We ran PBEsol on the (001) surface of CaPtGe (P21/c) (3.5 Å film) and found that its electron work function is 3.54 eV.

When the (010) surface of Mg4La2IrRh (Amm2) (4.1 Å film) is calculated with r2SCAN, the electron work function is 3.04 eV.

We ran r²SCAN+SOC on the (110) surface plane of AuSn5P4 (I4/mmm, #139) (11.1 Å slab) and found that its electron work function is 4.53 eV.

When a (100)-oriented slab of CaZn2AlSi (thickness ≈ 12 Å, indexed as {100} in the underlying tetragonal cell) is calculated with r2SCAN, the electron work function is 3.99 eV.